First-principles data

DFT (PBE) run on L12 Ag₃In finished: theoretical band gap = 0.00 eV